Calculations on the Cu₂Si(10-10) surface (space group P-62m, #189) (4.0 Å film) with HISS (remark: doubtful: it includes the strain energy of another functional's geometry) yield a surface energy per unit area of 1.20 J/m^2.
Calculations on the (10-10) surface of CaCu2Al (space group P63/mmc) (10.9 Å film) with N12 (remark: doubtful: it includes the strain energy of another functional's geometry) yield a surface energy per unit area of 1.35 J/m^2.
Calculations on the ZnAg₄Au₅(110) surface (space group P4/mmm, #123) (8.1 Å film) with r²SCAN yield a surface energy per unit area of 1.04 J/m^2.
With HSE06, we obtain for the GaTl₂LiF₆(11-20) surface (space group P-3m1, #164) (11.7 Å film) a surface energy per unit area of 0.07 J/m^2.
Calculations on the AgScCs₂F₆(110) surface (space group Fm-3m, #225) (6.3 Å film) with r²SCAN yield a surface energy per unit area of 0.36 J/m^2.
With HSE06, we obtain for the Pd₄RhY₅(101) surface (space group P4/mmm, #123) (10.1 Å film) (remark: doubtful: it includes the strain energy of another functional's geometry) a surface energy per unit area of 1.37 J/m^2.
With SOGGA, we obtain for the (100) surface of Ca8RhAg2 (space group C2/m) (8.7 Å film) (remark: doubtful: it includes the strain energy of another functional's geometry) a surface energy per unit area of 0.70 J/m^2.
Calculations on the MnIn₂TeO₈(100) surface (space group Cmmm, #65) (9.9 Å film) with GAM (remark: doubtful: it includes the strain energy of another functional's geometry) yield a surface energy per unit area of 1.45 J/m^2.
With r²SCAN, we obtain for the (100) surface of In5Al (space group Cmmm) (10.1 Å film) a surface energy per unit area of 0.31 J/m^2.
Calculations on the SnAg(110) surface (space group I4/m, #87) (15.0 Å film) with PET-OMat-S (machine-learned potential) yield a surface energy per unit area of 0.36 J/m^2.
Calculations on the Cu₂AsCl(11-20) surface (space group P3m1, #156) (10.0 Å film) with r²SCAN yield a surface energy per unit area of 0.03 J/m^2.
Calculations on the Al₂Mo(001) surface (space group Cmcm, #63) (5.5 Å film) with HSE06 (remark: doubtful: it includes the strain energy of another functional's geometry) yield a surface energy per unit area of 2.49 J/m^2.
With PBEsol, we obtain for the PdPtBa₂(100) surface (space group P2₁/m, #11) (5.7 Å film) a surface energy per unit area of 0.41 J/m^2.
Calculations on the (101) surface of RuPt5 (space group P4/mmm) (8.0 Å film) with r2SCAN+SOC yield a surface energy per unit area of 2.14 J/m^2.
With r2SCAN+D3(BJ)-ATM, we obtain for the VRb₂Cl₃F(100) surface (space group Immm, #71) (10.5 Å film) (remark: not the ground state) a surface energy per unit area of 0.42 J/m^2.
With rMS-RPBEl, we obtain for the FeTi₂(110) surface (space group I4/mmm, #139) (6.3 Å film) (remark: doubtful: it includes the strain energy of another functional's geometry) a surface energy per unit area of 2.14 J/m^2.
Calculations on the Sn₃NiPd₂La₃(10-10) surface (space group P-62m, #189) (19.7 Å film) with HSE06 (remark: doubtful: it includes the strain energy of another functional's geometry) yield a surface energy per unit area of 1.10 J/m^2.
With HSE06, we obtain for the CoTi₄Ge₃(101) surface (space group I4/mcm, #140) (6.6 Å film) (remark: doubtful: it includes the strain energy of another functional's geometry) a surface energy per unit area of 1.92 J/m^2.
With vdW-DF3-opt1, we obtain for the InTi₄GeN₂(11-20) surface (space group P-6m2, #187) (4.5 Å film) (remark: doubtful: it includes the strain energy of another functional's geometry) a surface energy per unit area of 2.09 J/m^2.
With mBEEF, we obtain for the InPt₈(001) surface (space group I4/mmm, #139) (3.9 Å film) (remark: doubtful: it includes the strain energy of another functional's geometry) a surface energy per unit area of 1.83 J/m^2.
Calculations on the (100) surface of SrIrNiSb2 (space group P4/nmm) (13.6 Å film) with r²SCAN yield a surface energy per unit area of 0.78 J/m^2.
With SevenNet-l3i5 (machine-learned potential), we obtain for the Ni₂Pt₅Co₂Fe(110) surface (space group P4/mmm, #123) (5.7 Å film) a surface energy per unit area of 1.94 J/m^2.
Calculations on the Ba₄SSe₃(11-20) surface (space group R-3m, #166) (11.5 Å film) with LDA (remark: doubtful: it includes the strain energy of another functional's geometry) yield a surface energy per unit area of 0.80 J/m^2.
With PBEsol, we obtain for the FeMnS₃(010) surface (space group P2₁/m, #11) (9.7 Å film) (remark: doubtful) a surface energy per unit area of 0.66 J/m^2.